DFT results

Calculations on the (100) facet of monoclinic As2 In1 Rb1 Zn1 (No. 12) (film thickness 6.7 Å) with r²SCAN yield an ionization potential (IP) of 3.61 eV.
Calculations on Li_Na in rhombohedral I6 La1 Na1 Tl2 (No. 146) (1 out of 4) with SevenNet-0 (machine-learned potential) yield a substitution energy E_sub of 0.31 eV.
With GAM, we obtain for triclinic Hg4 Sc1 Y1 (No. 2) a theoretical VBM–CBM gap of 0.00 eV.
Calculations on Sb_Cr (site 2 of 2) in hexagonal Au1 C2 Cr4 Ge1 (No. 187) (1 out of 16) with GGA-PBEsol (remark: doubtful) yield a substitution energy E_sub of 2.94 eV.
With r²SCAN, we obtain for Ti_i (q = 0) in hexagonal Fe1 In2 Ti6 (No. 189) (27 atoms per supercell) a largest atomic shift in the host crystal of 0.492 Å.
With PET-MAD-S 1.6+D3(BJ) (machine-learned potential), we obtain for Te_i (q = 0) in monoclinic ordered ZnS0.2Se0.6Te0.2 (No. 8) (30-site supercell, all Δμ = 0 relative to the elemental phases) a formation energy E_f of 2.88 eV.
With r²SCAN, we obtain for trigonal Hf2 N3 Y1 (No. 164) an a of 3.263 Å, a cell length c of 8.086 Å, a mass per unit volume of 10.87 g/cm³, an average nearest-neighbor distance of 2.280 Å and a separation of the closest pair of atoms of 2.241 Å.
With r²SCAN, we obtain for a (110) film of CdSnSb2 (about 14 Å thick, with As for the outermost Sb) an electron affinity of 4.41 eV.